First-principles data

| formula | case | functional | remark | result |
|---|---|---|---|---|
| V_O + F near the interface of a-SiO2 on a-InGaZnO4 (model 2) | 6.4 Å from interface 2 on the amorphous InGaZnO4 side | HSE06 | one site in one model; includes a wider rearrangement of the stack; a lower structure may be missing; not checked against measurements | energy released on binding a free F atom, with the Fermi level at the valence-band maximum of amorphous InGaZnO4 1.81 eV; binding energy E_b referenced to an isolated F atom, positive for a bound state, for the Fermi level at the middle of the amorphous InGaZnO4 band gap 3.12 eV; energy required to remove the F atom to a free atom, with the Fermi level at the CBM of amorphous InGaZnO4 4.43 eV |
| Al on Ga's site with added F near the interface of amorphous Al2O3 on amorphous InGaZnO4 | 2.2 Å into the amorphous InGaZnO4 from interface 1 | HSE06 | one site in one model; includes a wider rearrangement of the stack; an unsure charge correction; not checked against measurements | binding energy E_b referenced to an isolated F atom, positive for a bound state, for the Fermi level at the middle of the amorphous InGaZnO4 band gap 2.33 eV |